Computed values

When a-Ge₀.₄Se₀.₃₂S₀.₂₈ is calculated with r2SCAN with HSE06's shift (remark: a learned potential made the glass; this method failed a lab check: Tauc gap, between like materials), the calculated Tauc gap is 1.49 eV.
When a-Ta₀.₅₂Bi₀.₃Nb₀.₁₈O₂.₂ is calculated with r2SCAN with HSE06's shift (remark: a learned potential made the glass), the calculated Tauc gap is 4.18 eV and the index of refraction (n) for 633 nm light is 2.165.
We ran r2SCAN with HSE06's shift on a-As-Se (50 at.% Se, balance As) (remark: a learned potential made the glass; this method failed a lab check: Tauc gap, between like materials) and found that its calculated Tauc gap is 1.29 eV.
When amorphous Sb28Ge12Se60 is calculated with r2SCAN with HSE06's shift (remark: a learned potential made the glass; this method failed a lab check: Tauc gap, between like materials), the calculated Tauc gap is 1.42 eV.
When amorphous Zn60Ge26W14 oxide is calculated with r2SCAN with HSE06's shift (remark: a learned potential made the glass), the calculated Tauc gap is 3.81 eV and the index of refraction (n) for 633 nm light is 1.918.
We ran r2SCAN with HSE06's shift on amorphous In51Ge29W20 oxide (remark: a learned potential made the glass) and found that its calculated Tauc gap is 3.72 eV and its index of refraction (n) for 633 nm light is 1.981.
We ran r2SCAN with HSE06's shift on amorphous Hf73Lu16Si11 oxide (remark: a learned potential made the glass) and found that its calculated Tauc gap is 5.57 eV and its index of refraction (n) for 633 nm light is 1.988.
When a-Pb₀.₅Ti₀.₅O₁.₅ is calculated with r2SCAN with HSE06's shift (remark: a learned potential made the glass), the calculated Tauc gap is 3.50 eV and the index of refraction (n) for 633 nm light is 2.357.
We ran r2SCAN with HSE06's shift on amorphous silicon boron oxynitride (Si₀.₉₄B₀.₀₆O₀.₆₀₆N₀.₉₀₉) (remark: a learned potential made the glass) and found that its calculated Tauc gap is 4.81 eV and its index of refraction (n) for 633 nm light is 1.822.
We ran r2SCAN with HSE06's shift on a-Ti₀.₅Pb₀.₃₅Bi₀.₁₅O₁.₅₇ (remark: a learned potential made the glass) and found that its calculated Tauc gap is 3.56 eV and its index of refraction (n) for 633 nm light is 2.389.
When amorphous silicon aluminum oxynitride (Si₀.₆₆Al₀.₃₄O₀.₅₇₉N₀.₈₃₄) is calculated with r2SCAN with HSE06's shift (remark: a learned potential made the glass), the calculated Tauc gap is 4.90 eV and the index of refraction (n) for 633 nm light is 1.872.
When amorphous Si51Al27Ca22 oxide is calculated with r2SCAN with HSE06's shift (remark: a learned potential made the glass), the calculated Tauc gap is 6.57 eV and the index of refraction (n) for 633 nm light is 1.599.
We ran r2SCAN with HSE06's shift on a-Hf₀.₈₁Lu₀.₁₉O₁.₉₁ (remark: a learned potential made the glass) and found that its calculated Tauc gap is 5.48 eV and its index of refraction (n) for 633 nm light is 2.070.
We ran r2SCAN with HSE06's shift on amorphous Si20Te80 (remark: a learned potential made the glass; this method failed a lab check: Tauc gap, between like materials) and found that its calculated Tauc gap is 0.891 eV.
We ran r2SCAN with HSE06's shift on a-Zr₀.₆₈La₀.₃₂O₁.₈₄ (remark: a learned potential made the glass) and found that its calculated Tauc gap is 5.19 eV and its index of refraction (n) for 633 nm light is 2.140.
We ran r2SCAN with HSE06's shift on a-S₀.₄Te₀.₃₂Ge₀.₂₈ (remark: a learned potential made the glass; this method failed a lab check: Tauc gap, between like materials) and found that its calculated Tauc gap is 0.977 eV.